Calculated properties

Within r²SCAN+rVV10, the (0001) surface of IrCo2Al4 [R-3m] (19.4 Å film) is found to have an electron work function of 4.65 eV. Within WC, the As2BaNbRh(100) surface [#119] (slab thickness = 8.2 Å) is found to have an electron work function of 3.42 eV. Within HSE06, the LaMgPt(100) surface [#129] (slab thickness = 6.3 Å) is found to have an electron work function of 3.21 eV. the PtRuTa2(100) surface [#139] (slab thickness = 8.1 Å) was studied in PBEsol, where its electron work function equals 4.67 eV. the Au2BiSn(100) surface [#59] (slab thickness = 6.6 Å) was studied in r2SCAN, where its electron work function equals 4.49 eV. Within HSE06, the Mo3Ru4W(11-20) surface [#187] (slab thickness = 4.1 Å) is found to have an electron work function of 3.87 eV. The (100) surface of La2Au2Al [P4/mbm] (11.8 Å film) was studied in optB88-vdW, where its electron work function equals 2.18 eV. A thin film exposing the (100) face of Co4FeGe (thickness: approx. 15 Å, indexing: ordered cell, substitution: Pt for outermost Co) was studied in HSE06 (remark: doubtful), where its electron work function equals 4.80 eV. Within r2SCAN, the AuBi2Sb(10-10) surface [#166] (slab thickness = 11.2 Å) is found to have an electron work function of 4.39 eV. The (010) surface of ScPtGaAl [Cmc21] (9.7 Å film) was studied in PBEsol, where its electron work function equals 3.57 eV. the C5Ta2Ti3(001) surface [#71] (slab thickness = 7.7 Å) was studied in r2SCAN, where its electron work function equals 3.72 eV. Within PBEsol, the HfSeTi2(010) surface [#63] (slab thickness = 14.6 Å) is found to have an electron work function of 3.78 eV. the Sc3Zr(110) surface [#123] (slab thickness = 4.5 Å) was studied in HSE06, where its electron work function equals 2.83 eV. the MoRh4(110) surface [#87] (slab thickness = 12.8 Å) was studied in rev-vdW-DF2, where its electron work function equals 4.84 eV. the SSc2Se(11-20) surface [#160] (slab thickness = 10.9 Å) was studied in r2SCAN, where its electron work function equals 3.18 eV. Within r2SCAN, a (0001) film of Pt2In3 (about 11 Å thick, with Zn for the outermost In) is found to have an electron work function of 4.69 eV. Within HSE06, the (11-20) surface of Ta4Mo3 [R3m] (6.8 Å film) is found to have an electron work function of 4.79 eV. the hcp Al(10-11) surface (slab thickness = 10.9 Å) was studied in rev-vdW-DF2, where its electron work function equals 4.26 eV. Experiment gives Al (phase not stated) a work function of 4.41 eV (one particular crystal face). Within r2SCAN, the AlNNiSc(100) surface [#129] (slab thickness = 8.3 Å) is found to have an electron work function of 3.62 eV. the IrTa(110) surface [#123] (slab thickness = 10.1 Å) was studied in LDA, where its electron work function equals 4.41 eV. the Co5Cr(010) surface [#38] (slab thickness = 3.7 Å) was studied in PBEsol (remark: doubtful), where its electron work function equals 4.51 eV. Within PBEsol, the Cu2FeNi(110) surface [#99] (slab thickness = 5.3 Å) is found to have an electron work function of 4.77 eV. Within MS-B86bl, a thin film exposing the (001) face of CoSe2 (~10 Å thick, outermost Se replaced by S) is found to have an electron work function of 5.13 eV. Within LDA, the CoMnS3(010) surface [#11] (slab thickness = 8.2 Å) (remark: doubtful) is found to have an electron work function of 5.43 eV.